Relaxed structures from a DFT study of Ti substituting for Al at the Σ7 (321)[-111] symmetric tilt grain boundary in CsCl-type NiAl

They can include metastable forms and reference structures, such as a clean host or a free molecule. Learned potentials proposed many of the starting structures, and made any amorphous part.

A periodic cell (Al101Ni102Ti), relaxed in r2SCAN with the first 30 atoms held:
204
Lattice="8.267 -6.1864 0 6.6136 6.1864 0 0 0 26.4882" pbc="T T T"
Ni 4.889 -1.065 0.619
Ni 9.85 -1.065 0.619
Al 2.415 -1.02 0.623
Al 7.375 -1.02 0.623
Al 12.336 -1.02 0.623
Ni 6.543 5.121 0.619
Al 7.396 -4.945 1.087
Al 4.09 1.241 1.087
Al 9.05 1.241 1.087
Ni 1.607 1.285 1.193
Ni 6.567 1.285 1.193
Ni 11.527 1.285 1.193
Al 2.444 1.019 24.663
Al 7.404 1.019 24.663
Al 12.364 1.019 24.663
Ni 3.351 -1.249 24.97
Al 5.839 -1.201 24.968
Ni 8.311 -1.249 24.97
Al 10.8 -1.201 24.968
Ni 13.272 -1.249 24.97
Al 7.493 4.985 24.968
Ni 8.145 -5.233 25.117
Ni 4.839 0.953 25.117
Ni 9.799 0.953 25.117
Ni 6.596 -3.211 26.038
Al 9.125 -3.242 26.006
Al 5.818 2.944 26.006
Al 10.779 2.944 26.006
Ni 3.29 2.975 26.038
Ni 8.25 2.975 26.038
Ni 6.431 -2.78 2.071
Ni 11.393 -2.779 2.073
Al 3.995 -2.742 2.137
Al 8.957 -2.742 2.139
Al 5.648 3.444 2.138
Ni 8.084 3.406 2.07
Al 0.765 -0.499 2.796
Ni 3.261 -0.465 2.775
Al 5.726 -0.499 2.797
Ni 8.224 -0.467 2.775
Al 10.687 -0.5 2.798
Ni 13.182 -0.467 2.774
Ni 8.141 -4.509 3.527
Ni 4.835 1.678 3.527
Ni 9.794 1.677 3.526
Al 2.366 1.677 3.558
Al 7.326 1.675 3.555
Al 12.287 1.675 3.556
Al 7.342 -2.282 4.318
Al 12.303 -2.282 4.323
Al 8.994 3.904 4.316
Ni 4.873 -2.286 4.361
Ni 9.838 -2.288 4.368
Ni 6.531 3.896 4.361
Ni 1.568 -0.078 5.072
Al 4.046 -0.073 5.09
Ni 6.529 -0.074 5.072
Al 9.009 -0.074 5.092
Ni 11.491 -0.076 5.074
Al 13.967 -0.076 5.091
Ni 6.522 -4.055 5.853
Al 8.998 -4.065 5.859
Ni 3.212 2.137 5.858
Al 5.691 2.125 5.86
Ni 8.174 2.135 5.853
Al 10.652 2.119 5.856
Ni 3.244 -1.863 6.607
Ni 8.204 -1.857 6.61
Al 5.716 -1.839 6.629
Al 10.68 -1.834 6.647
Ni 4.899 4.331 6.62
Al 7.366 4.343 6.634
Al 2.364 0.366 7.343
Al 7.325 0.37 7.342
Ni 8.144 -5.839 7.396
Ni 4.83 0.36 7.394
Ni 9.788 0.361 7.399
Al 12.284 0.365 7.352
Al 7.354 -3.612 8.139
Al 4.042 2.578 8.145
Al 9.007 2.575 8.147
Ni 4.873 -3.573 8.178
Ni 9.831 -3.575 8.183
Ni 6.525 2.614 8.194
Ni 6.612 -1.41 8.897
Ni 11.588 -1.409 8.948
Ni 8.262 4.772 8.896
Al 4.084 -1.383 8.957
Al 9.055 -1.372 8.968
Al 5.732 4.814 8.992
Al 8.962 -5.446 9.633
Al 5.654 0.731 9.627
Al 10.624 0.746 9.635
Ni 3.12 0.796 9.591
Ni 8.074 0.812 9.588
Ni 13.035 0.82 9.596
Ni 8.224 -3.135 10.397
Ni 4.893 3.011 10.412
Ni 9.865 3.061 10.416
Al 5.731 -3.036 10.472
Al 10.698 -3.045 10.484
Al 7.371 3.173 10.505
Al 2.492 -0.999 11.398
Al 7.456 -1.006 11.385
Ti 12.466 -0.983 11.565
Al 7.404 -4.932 11.713
Al 4.072 1.199 11.727
Ni 6.568 1.248 11.715
Al 9.03 1.222 11.713
Ni 1.609 1.267 11.726
Ni 11.518 1.281 11.73
Ni 5.072 -0.945 11.894
Ni 10.046 -0.937 11.859
Ni 6.736 5.281 12.072
Ni 11.562 -2.99 12.804
Al 4.085 -2.919 12.772
Ni 6.618 -2.942 12.791
Al 9.045 -2.926 12.759
Al 5.756 3.2 12.775
Ni 8.282 3.221 12.812
Ni 8.336 -5.12 13.868
Al 2.534 0.987 13.866
Ni 5.028 1.036 13.87
Al 7.502 1.011 13.863
Al 12.472 1.012 13.857
Ni 9.989 1.057 13.852
Al 10.795 -1.24 14.327
Al 5.826 -1.25 14.353
Ni 13.274 -1.302 14.377
Al 7.488 4.925 14.401
Ni 3.35 -1.297 14.47
Ni 8.31 -1.287 14.469
Ni 6.791 -3.422 15.315
Ni 3.489 2.762 15.314
Ni 8.446 2.764 15.329
Al 9.233 -3.45 15.378
Al 5.92 2.725 15.392
Al 10.881 2.732 15.386
Ni 1.696 0.463 16.035
Ni 6.665 0.462 16.027
Al 9.158 0.498 16.043
Ni 11.622 0.474 16.021
Al 14.11 0.493 16.041
Al 4.192 0.493 16.052
Al 2.584 -1.682 16.817
Ni 5.082 -1.685 16.784
Al 7.549 -1.684 16.807
Ni 10.045 -1.678 16.764
Al 12.506 -1.677 16.787
Ni 6.718 4.505 16.78
Al 5.882 -3.903 17.569
Ni 8.349 -3.901 17.607
Al 2.574 2.284 17.566
Ni 5.037 2.293 17.612
Al 7.532 2.282 17.574
Ni 9.997 2.293 17.618
Al 0.905 0.073 18.343
Ni 3.384 0.079 18.325
Al 5.867 0.078 18.341
Ni 8.345 0.077 18.319
Al 10.827 0.076 18.335
Ni 13.302 0.077 18.314
Al 4.221 -2.116 19.113
Ni 6.698 -2.13 19.107
Al 9.183 -2.118 19.103
Ni 11.656 -2.129 19.098
Al 5.872 4.069 19.111
Ni 8.351 4.053 19.115
Al 7.505 -4.343 19.881
Ni 9.975 -4.322 19.856
Al 4.198 1.849 19.885
Al 9.159 1.844 19.887
Ni 6.67 1.864 19.863
Ni 11.63 1.862 19.856
Al 2.589 -0.357 20.597
Al 7.55 -0.358 20.594
Al 12.51 -0.36 20.592
Ni 5.082 -0.345 20.647
Ni 10.044 -0.35 20.644
Ni 6.739 5.836 20.65
Al 5.868 -2.565 21.393
Ni 8.35 -2.603 21.434
Al 10.83 -2.565 21.391
Ni 5.044 3.585 21.44
Al 7.522 3.621 21.399
Ni 10.003 3.583 21.441
Ni 6.613 -4.764 22.156
Al 9.134 -4.795 22.215
Ni 3.307 1.424 22.161
Al 5.827 1.39 22.219
Ni 8.267 1.421 22.163
Al 10.788 1.389 22.216
Ni 1.838 -0.785 22.846
Ni 6.798 -0.787 22.844
Ni 11.758 -0.787 22.843
Al 4.259 -0.732 22.878
Al 9.22 -0.734 22.876
Al 5.912 5.457 22.879
Al 7.481 -3.131 23.729
Ni 4.996 -3.031 23.658
Ni 9.957 -3.031 23.658
Al 4.174 3.057 23.731
Al 9.135 3.056 23.732
Ni 6.649 3.155 23.661

A periodic cell (Al101Ni102Ti), relaxed in r2SCAN with the first 30 atoms held:
204
Lattice="8.267 -6.1864 0 6.6136 6.1864 0 0 0 26.4882" pbc="T T T"
Ni 4.889 -1.065 0.619
Ni 9.85 -1.065 0.619
Al 2.415 -1.02 0.623
Al 7.375 -1.02 0.623
Al 12.336 -1.02 0.623
Ni 6.543 5.121 0.619
Al 7.396 -4.945 1.087
Al 4.09 1.241 1.087
Al 9.05 1.241 1.087
Ni 1.607 1.285 1.193
Ni 6.567 1.285 1.193
Ni 11.527 1.285 1.193
Al 2.444 1.019 24.663
Al 7.404 1.019 24.663
Al 12.364 1.019 24.663
Ni 3.351 -1.249 24.97
Al 5.839 -1.201 24.968
Ni 8.311 -1.249 24.97
Al 10.8 -1.201 24.968
Ni 13.272 -1.249 24.97
Al 7.493 4.985 24.968
Ni 8.145 -5.233 25.117
Ni 4.839 0.953 25.117
Ni 9.799 0.953 25.117
Ni 6.596 -3.211 26.038
Al 9.125 -3.242 26.006
Al 5.818 2.944 26.006
Al 10.779 2.944 26.006
Ni 3.29 2.975 26.038
Ni 8.25 2.975 26.038
Al 3.999 -2.757 2.137
Ni 6.434 -2.792 2.068
Al 8.959 -2.757 2.137
Ni 11.395 -2.791 2.071
Al 5.653 3.429 2.139
Ni 8.089 3.393 2.069
Al 0.771 -0.524 2.798
Ni 3.265 -0.491 2.778
Al 5.732 -0.521 2.799
Ni 8.226 -0.49 2.776
Al 10.692 -0.522 2.797
Ni 13.185 -0.491 2.776
Ni 8.149 -4.539 3.522
Ni 4.844 1.649 3.527
Ni 9.805 1.648 3.524
Al 2.376 1.646 3.553
Al 7.337 1.646 3.556
Al 12.297 1.647 3.552
Al 7.353 -2.322 4.318
Al 12.315 -2.321 4.323
Al 9.007 3.863 4.322
Ni 4.893 -2.331 4.356
Ni 9.853 -2.329 4.357
Ni 6.545 3.854 4.361
Ni 1.587 -0.128 5.074
Al 4.062 -0.122 5.087
Ni 6.548 -0.125 5.079
Al 9.02 -0.12 5.085
Ni 11.507 -0.121 5.073
Al 13.98 -0.124 5.085
Al 9.01 -4.118 5.841
Al 10.666 2.073 5.848
Ni 6.537 -4.107 5.855
Ni 3.229 2.08 5.856
Al 5.705 2.071 5.854
Ni 8.189 2.08 5.864
Ni 3.254 -1.913 6.614
Al 5.73 -1.9 6.637
Ni 8.214 -1.915 6.607
Al 10.692 -1.897 6.634
Ni 4.904 4.277 6.621
Al 7.383 4.285 6.64
Ni 8.161 -5.89 7.369
Al 2.388 0.29 7.356
Ni 4.853 0.292 7.379
Al 7.35 0.293 7.365
Ni 9.815 0.305 7.368
Al 12.31 0.297 7.362
Al 7.363 -3.692 8.149
Ni 9.842 -3.671 8.139
Al 4.065 2.496 8.148
Ni 6.545 2.524 8.168
Al 9.024 2.499 8.156
Ni 11.498 2.526 8.158
Ni 6.596 -1.5 8.944
Al 9.064 -1.472 8.923
Ni 11.566 -1.493 8.938
Ni 8.256 4.693 8.945
Al 4.107 -1.476 8.958
Al 5.762 4.719 8.954
Al 8.981 -5.489 9.603
Ni 3.156 0.667 9.628
Al 5.683 0.694 9.61
Ni 8.125 0.67 9.648
Al 10.643 0.701 9.611
Ni 13.077 0.67 9.65
Ni 8.256 -3.206 10.42
Al 10.741 -3.243 10.413
Ni 4.961 2.977 10.427
Al 7.436 2.963 10.448
Ni 9.909 2.965 10.447
Al 5.767 -3.24 10.454
Ni 9.977 -1.101 11.246
Al 2.49 -1.073 11.4
Ni 5.031 -1.067 11.358
Al 7.453 -1.074 11.399
Al 12.403 -1.075 11.421
Ni 6.675 5.123 11.361
Ni 1.574 1.164 11.743
Al 7.392 -5.042 11.773
Al 4.091 1.123 11.761
Al 9.052 1.092 11.799
Ni 11.462 1.129 11.799
Ni 6.538 1.17 11.761
Al 4.14 -2.884 12.737
Al 9.09 -2.899 12.719
Al 5.782 3.282 12.733
Ni 11.588 -2.975 12.75
Ni 6.641 -2.948 12.781
Ni 8.296 3.224 12.773
Ni 8.319 -5.033 13.907
Al 2.519 1.107 13.892
Al 7.478 1.109 13.912
Al 12.455 1.149 13.917
Ni 5.005 1.178 13.911
Ni 9.946 1.285 13.942
Ti 10.733 -1.062 14.137
Al 7.459 5.03 14.247
Al 5.788 -1.145 14.254
Ni 13.244 -1.195 14.401
Ni 3.319 -1.21 14.451
Ni 8.262 -1.217 14.461
Ni 6.756 -3.3 15.341
Ni 3.451 2.921 15.273
Ni 8.4 2.902 15.337
Al 9.215 -3.327 15.354
Al 5.894 2.856 15.386
Al 10.865 2.884 15.411
Ni 1.643 0.547 16.027
Al 4.143 0.595 16.047
Ni 6.599 0.558 16.042
Ni 11.566 0.596 16.049
Al 14.071 0.585 16.05
Al 9.108 0.592 16.058
Ni 10.041 -1.567 16.725
Al 2.561 -1.58 16.82
Ni 5.065 -1.563 16.786
Al 7.532 -1.583 16.818
Al 12.476 -1.571 16.775
Ni 6.717 4.6 16.777
Al 2.548 2.381 17.541
Al 5.859 -3.809 17.581
Ni 8.327 -3.816 17.596
Ni 5.01 2.381 17.609
Al 7.505 2.368 17.571
Ni 9.972 2.384 17.627
Ni 13.284 0.149 18.32
Al 0.884 0.154 18.343
Ni 3.359 0.168 18.317
Ni 8.319 0.161 18.332
Al 10.803 0.152 18.343
Al 5.844 0.164 18.354
Ni 6.684 -2.055 19.113
Ni 11.649 -2.06 19.097
Al 4.207 -2.038 19.113
Al 9.171 -2.044 19.093
Al 5.859 4.14 19.102
Ni 8.339 4.125 19.114
Ni 9.965 -4.254 19.843
Al 7.494 -4.275 19.877
Al 4.185 1.913 19.882
Ni 6.655 1.934 19.863
Al 9.144 1.911 19.89
Ni 11.615 1.932 19.861
Al 2.574 -0.297 20.595
Al 7.535 -0.301 20.601
Ni 10.026 -0.295 20.649
Al 12.493 -0.303 20.595
Ni 6.717 5.892 20.645
Ni 5.066 -0.291 20.657
Ni 8.344 -2.552 21.433
Al 5.861 -2.512 21.399
Al 10.821 -2.515 21.39
Ni 5.037 3.634 21.439
Ni 9.996 3.638 21.443
Al 7.513 3.674 21.4
Ni 6.606 -4.72 22.148
Al 9.128 -4.755 22.202
Al 5.82 1.431 22.213
Al 10.78 1.43 22.21
Ni 3.299 1.465 22.154
Ni 8.257 1.466 22.157
Ni 1.832 -0.744 22.849
Ni 11.753 -0.75 22.848
Al 4.255 -0.69 22.889
Ni 6.794 -0.747 22.852
Al 9.216 -0.692 22.886
Al 5.908 5.499 22.887
Al 7.478 -3.114 23.729
Ni 4.993 -3.015 23.657
Ni 9.954 -3.015 23.654
Al 4.169 3.074 23.73
Al 9.13 3.073 23.732
Ni 6.646 3.173 23.658

A periodic cell (Al101Ni102Ti), relaxed in r2SCAN with the first 30 atoms held:
204
Lattice="8.267 -6.1864 0 6.6136 6.1864 0 0 0 26.4882" pbc="T T T"
Ni 4.889 -1.065 0.619
Ni 9.85 -1.065 0.619
Al 2.415 -1.02 0.623
Al 7.375 -1.02 0.623
Al 12.336 -1.02 0.623
Ni 6.543 5.121 0.619
Al 7.396 -4.945 1.087
Al 4.09 1.241 1.087
Al 9.05 1.241 1.087
Ni 1.607 1.285 1.193
Ni 6.567 1.285 1.193
Ni 11.527 1.285 1.193
Al 2.444 1.019 24.663
Al 7.404 1.019 24.663
Al 12.364 1.019 24.663
Ni 3.351 -1.249 24.97
Al 5.839 -1.201 24.968
Ni 8.311 -1.249 24.97
Al 10.8 -1.201 24.968
Ni 13.272 -1.249 24.97
Al 7.493 4.985 24.968
Ni 8.145 -5.233 25.117
Ni 4.839 0.953 25.117
Ni 9.799 0.953 25.117
Ni 6.596 -3.211 26.038
Al 9.125 -3.242 26.006
Al 5.818 2.944 26.006
Al 10.779 2.944 26.006
Ni 3.29 2.975 26.038
Ni 8.25 2.975 26.038
Ni 6.428 -2.782 2.069
Ni 11.388 -2.782 2.067
Al 3.992 -2.744 2.136
Al 8.952 -2.743 2.136
Al 5.645 3.443 2.135
Ni 8.081 3.405 2.067
Al 0.765 -0.501 2.795
Ni 3.261 -0.468 2.773
Al 5.724 -0.501 2.795
Ni 8.221 -0.468 2.774
Al 10.685 -0.501 2.796
Ni 13.182 -0.468 2.772
Ni 8.14 -4.511 3.525
Ni 4.833 1.675 3.526
Ni 9.792 1.675 3.527
Al 2.365 1.675 3.554
Al 7.325 1.674 3.554
Al 12.285 1.674 3.555
Al 7.337 -2.285 4.315
Al 12.297 -2.285 4.314
Al 8.991 3.902 4.314
Ni 4.87 -2.291 4.359
Ni 9.832 -2.293 4.357
Ni 6.525 3.896 4.354
Ni 1.566 -0.079 5.067
Al 4.044 -0.077 5.089
Ni 6.527 -0.078 5.069
Al 9.004 -0.079 5.089
Ni 11.485 -0.078 5.071
Al 13.963 -0.077 5.087
Ni 6.516 -4.054 5.857
Al 8.993 -4.069 5.854
Ni 3.211 2.131 5.857
Al 5.687 2.119 5.854
Ni 8.172 2.13 5.853
Al 10.647 2.118 5.858
Ni 3.238 -1.864 6.604
Ni 8.196 -1.865 6.604
Al 5.709 -1.842 6.631
Al 10.668 -1.846 6.628
Ni 4.89 4.325 6.601
Al 7.363 4.344 6.625
Al 2.359 0.361 7.339
Al 7.32 0.362 7.34
Al 12.278 0.362 7.341
Ni 8.131 -5.837 7.393
Ni 9.786 0.347 7.397
Ni 4.827 0.353 7.397
Al 7.345 -3.615 8.142
Al 4.04 2.572 8.145
Al 8.999 2.566 8.142
Ni 4.866 -3.576 8.187
Ni 9.823 -3.583 8.181
Ni 6.521 2.613 8.172
Ni 6.599 -1.413 8.905
Ni 11.554 -1.415 8.9
Ni 8.252 4.766 8.895
Al 4.075 -1.385 8.961
Al 9.038 -1.389 8.96
Al 5.726 4.802 8.961
Al 8.953 -5.45 9.624
Al 10.606 0.738 9.63
Ni 3.107 0.788 9.587
Al 5.647 0.751 9.622
Ni 8.077 0.785 9.587
Ni 13.025 0.802 9.584
Ni 8.208 -3.151 10.403
Ni 9.865 3.033 10.404
Ni 4.911 3.05 10.43
Al 10.684 -3.054 10.467
Al 5.724 -3.036 10.486
Al 7.379 3.144 10.474
Al 2.503 -1.008 11.413
Al 7.455 -1.015 11.402
Al 12.41 -0.999 11.4
Al 7.37 -4.981 11.715
Al 4.059 1.209 11.718
Al 9.023 1.211 11.723
Ni 1.586 1.259 11.716
Ni 6.554 1.26 11.714
Ni 11.514 1.266 11.721
Ni 10.01 -0.942 11.878
Ni 6.708 5.225 11.893
Ni 5.077 -0.928 11.96
Ni 6.608 -2.973 12.792
Ni 11.537 -2.958 12.76
Al 4.082 -2.936 12.766
Al 9.025 -2.939 12.759
Ni 8.259 3.225 12.776
Ti 5.729 3.235 12.859
Ni 8.325 -5.13 13.862
Al 2.539 1.033 13.861
Ni 5.017 1.015 13.88
Al 7.487 1.025 13.87
Al 12.452 1.035 13.868
Ni 9.987 1.057 13.862
Al 10.792 -1.239 14.333
Al 5.84 -1.266 14.366
Al 7.494 4.956 14.352
Ni 3.372 -1.262 14.454
Ni 8.316 -1.274 14.454
Ni 13.274 -1.242 14.493
Ni 6.803 -3.407 15.322
Ni 3.517 2.796 15.284
Ni 8.434 2.804 15.282
Al 9.241 -3.437 15.38
Al 10.874 2.747 15.388
Al 5.928 2.724 15.455
Ni 6.662 0.444 16.039
Ni 1.703 0.476 16.024
Al 9.151 0.514 16.043
Ni 11.62 0.48 16.033
Al 4.192 0.511 16.065
Al 14.121 0.523 16.061
Al 2.589 -1.673 16.808
Ni 5.085 -1.674 16.789
Al 7.559 -1.677 16.813
Ni 10.046 -1.667 16.776
Al 12.507 -1.674 16.821
Ni 6.736 4.532 16.803
Al 5.886 -3.894 17.573
Ni 8.357 -3.886 17.613
Al 2.583 2.296 17.561
Ni 5.042 2.296 17.641
Al 7.545 2.293 17.576
Ni 10.009 2.291 17.611
Al 0.918 0.087 18.346
Ni 3.389 0.087 18.33
Ni 8.356 0.083 18.325
Al 10.834 0.083 18.345
Ni 13.314 0.082 18.326
Al 5.875 0.084 18.35
Al 4.227 -2.114 19.113
Ni 6.702 -2.122 19.111
Al 9.188 -2.111 19.111
Ni 11.661 -2.126 19.114
Al 5.884 4.075 19.12
Ni 8.364 4.064 19.12
Al 7.512 -4.333 19.885
Ni 9.984 -4.314 19.86
Al 4.203 1.851 19.897
Ni 6.677 1.871 19.869
Al 9.166 1.852 19.886
Ni 11.641 1.868 19.866
Al 2.594 -0.351 20.601
Al 7.555 -0.352 20.598
Al 12.515 -0.354 20.598
Ni 10.048 -0.344 20.649
Ni 5.088 -0.346 20.653
Ni 6.74 5.846 20.651
Al 5.873 -2.56 21.397
Ni 8.353 -2.596 21.44
Al 10.831 -2.56 21.4
Ni 5.046 3.59 21.449
Al 7.526 3.628 21.4
Ni 10.006 3.59 21.441
Ni 6.616 -4.76 22.158
Al 9.136 -4.79 22.218
Ni 3.309 1.426 22.166
Al 5.83 1.394 22.22
Ni 8.268 1.428 22.158
Al 10.789 1.395 22.218
Ni 1.839 -0.78 22.848
Ni 6.8 -0.783 22.847
Ni 11.759 -0.781 22.845
Al 4.261 -0.728 22.881
Al 9.221 -0.725 22.881
Al 5.915 5.462 22.882
Al 7.481 -3.129 23.732
Ni 4.996 -3.029 23.659
Ni 9.957 -3.029 23.661
Al 4.174 3.059 23.734
Al 9.135 3.057 23.732
Ni 6.65 3.158 23.662

A periodic cell (Al101Ni102Ti), relaxed in r2SCAN with the first 30 atoms held:
204
Lattice="8.267 -6.1864 0 6.6136 6.1864 0 0 0 26.4882" pbc="T T T"
Ni 4.889 -1.065 0.619
Ni 9.85 -1.065 0.619
Al 2.415 -1.02 0.623
Al 7.375 -1.02 0.623
Al 12.336 -1.02 0.623
Ni 6.543 5.121 0.619
Al 7.396 -4.945 1.087
Al 4.09 1.241 1.087
Al 9.05 1.241 1.087
Ni 1.607 1.285 1.193
Ni 6.567 1.285 1.193
Ni 11.527 1.285 1.193
Al 2.444 1.019 24.663
Al 7.404 1.019 24.663
Al 12.364 1.019 24.663
Ni 3.351 -1.249 24.97
Al 5.839 -1.201 24.968
Ni 8.311 -1.249 24.97
Al 10.8 -1.201 24.968
Ni 13.272 -1.249 24.97
Al 7.493 4.985 24.968
Ni 8.145 -5.233 25.117
Ni 4.839 0.953 25.117
Ni 9.799 0.953 25.117
Ni 6.596 -3.211 26.038
Al 9.125 -3.242 26.006
Al 5.818 2.944 26.006
Al 10.779 2.944 26.006
Ni 3.29 2.975 26.038
Ni 8.25 2.975 26.038
Ni 6.43 -2.782 2.068
Ni 11.391 -2.78 2.07
Al 3.994 -2.745 2.136
Al 8.954 -2.744 2.134
Al 5.648 3.441 2.136
Ni 8.084 3.405 2.07
Al 0.767 -0.503 2.796
Ni 3.263 -0.471 2.774
Al 5.727 -0.503 2.796
Ni 8.224 -0.467 2.772
Al 10.687 -0.501 2.795
Ni 13.184 -0.47 2.773
Ni 8.143 -4.514 3.523
Ni 4.837 1.672 3.526
Ni 9.796 1.674 3.528
Al 2.369 1.672 3.551
Al 7.327 1.672 3.554
Al 12.288 1.672 3.551
Al 7.341 -2.286 4.31
Al 12.304 -2.288 4.317
Al 8.996 3.9 4.316
Ni 4.875 -2.295 4.358
Ni 9.838 -2.293 4.352
Ni 6.531 3.892 4.359
Ni 1.575 -0.082 5.071
Al 4.052 -0.08 5.089
Ni 6.534 -0.081 5.071
Al 9.009 -0.08 5.088
Ni 11.491 -0.079 5.07
Al 13.971 -0.08 5.086
Ni 6.52 -4.057 5.849
Al 8.996 -4.074 5.846
Ni 3.216 2.124 5.847
Al 5.693 2.116 5.86
Ni 8.177 2.128 5.852
Al 10.653 2.118 5.854
Ni 3.245 -1.866 6.604
Ni 8.199 -1.868 6.591
Al 5.715 -1.847 6.631
Al 10.677 -1.846 6.626
Ni 4.901 4.325 6.605
Al 7.37 4.338 6.631
Al 2.367 0.36 7.349
Al 7.327 0.357 7.345
Al 12.291 0.366 7.339
Ni 8.139 -5.846 7.393
Ni 4.836 0.342 7.398
Ni 9.797 0.36 7.39
Al 7.352 -3.62 8.135
Al 4.049 2.563 8.138
Al 9.007 2.566 8.14
Ni 4.867 -3.586 8.189
Ni 9.828 -3.576 8.163
Ni 6.533 2.605 8.186
Ni 6.59 -1.42 8.907
Al 9.022 -1.381 8.936
Ni 11.575 -1.422 8.895
Ni 8.264 4.762 8.904
Al 4.082 -1.39 8.967
Al 5.743 4.798 8.969
Al 8.969 -5.443 9.629
Al 5.656 0.737 9.633
Al 10.616 0.709 9.641
Ni 3.118 0.799 9.601
Ni 8.08 0.805 9.593
Ni 13.04 0.803 9.591
Ni 8.206 -3.166 10.398
Ni 4.92 3.033 10.417
Ni 9.871 3.019 10.406
Al 5.725 -3.05 10.487
Ti 10.682 -3.047 10.503
Al 7.396 3.138 10.492
Al 2.51 -1.018 11.405
Al 7.496 -1.023 11.409
Al 12.45 -1.004 11.431
Al 7.384 -4.987 11.726
Al 4.085 1.197 11.737
Ni 6.579 1.245 11.727
Al 9.042 1.197 11.73
Ni 11.522 1.258 11.731
Ni 1.596 1.238 11.753
Ni 5.094 -0.951 11.896
Ni 6.733 5.231 11.941
Ni 10.071 -0.943 11.995
Ni 6.606 -2.974 12.8
Ni 11.583 -2.969 12.828
Al 4.087 -2.938 12.764
Al 9.033 -2.942 12.787
Al 5.748 3.231 12.77
Ni 8.278 3.213 12.803
Ni 8.333 -5.118 13.88
Al 2.549 1.029 13.886
Al 7.51 1.017 13.872
Al 12.462 1.008 13.87
Ni 5.036 1.061 13.879
Ni 9.991 1.073 13.879
Al 5.833 -1.242 14.344
Al 7.487 4.947 14.349
Ni 3.354 -1.281 14.448
Al 10.794 -1.247 14.383
Ni 8.312 -1.286 14.466
Ni 13.278 -1.293 14.462
Ni 6.8 -3.41 15.32
Ni 8.455 2.78 15.325
Al 9.237 -3.443 15.404
Al 5.929 2.741 15.393
Al 10.892 2.749 15.386
Ni 3.498 2.77 15.357
Ni 1.704 0.473 16.036
Ni 6.667 0.467 16.029
Ni 11.627 0.479 16.037
Al 4.2 0.496 16.056
Al 9.159 0.503 16.054
Al 14.117 0.5 16.055
Al 2.596 -1.672 16.809
Ni 5.088 -1.678 16.784
Al 7.552 -1.676 16.815
Ni 10.043 -1.673 16.799
Al 12.515 -1.669 16.819
Ni 6.744 4.511 16.78
Al 5.887 -3.896 17.575
Ni 8.35 -3.894 17.622
Al 2.577 2.287 17.586
Ni 5.044 2.293 17.616
Al 7.54 2.288 17.572
Ni 10.007 2.298 17.613
Al 0.91 0.081 18.347
Ni 3.387 0.081 18.329
Al 5.871 0.08 18.344
Ni 8.348 0.084 18.324
Al 10.831 0.085 18.349
Ni 13.308 0.088 18.329
Al 4.224 -2.112 19.114
Ni 6.7 -2.125 19.114
Al 9.183 -2.112 19.119
Ni 11.658 -2.121 19.116
Al 5.877 4.076 19.113
Ni 8.353 4.062 19.108
Al 7.507 -4.335 19.892
Ni 9.978 -4.318 19.867
Al 4.201 1.851 19.89
Ni 6.671 1.87 19.855
Al 9.161 1.851 19.887
Ni 11.632 1.871 19.863
Al 2.591 -0.355 20.599
Al 7.551 -0.352 20.598
Al 12.511 -0.353 20.6
Ni 5.084 -0.343 20.65
Ni 10.045 -0.342 20.654
Ni 6.738 5.844 20.651
Al 5.87 -2.56 21.4
Ni 8.351 -2.599 21.443
Al 10.83 -2.561 21.4
Ni 5.044 3.589 21.441
Al 7.523 3.624 21.396
Ni 10.005 3.587 21.441
Ni 6.615 -4.761 22.166
Al 9.135 -4.794 22.222
Ni 3.308 1.425 22.163
Al 5.829 1.394 22.217
Ni 8.269 1.425 22.162
Al 10.788 1.394 22.22
Ni 1.839 -0.785 22.846
Ni 6.799 -0.781 22.847
Ni 11.759 -0.782 22.848
Al 4.26 -0.728 22.88
Al 9.22 -0.728 22.881
Al 5.914 5.457 22.88
Al 7.481 -3.128 23.733
Ni 4.997 -3.029 23.661
Ni 9.956 -3.03 23.662
Al 4.175 3.058 23.732
Al 9.135 3.058 23.732
Ni 6.65 3.157 23.66
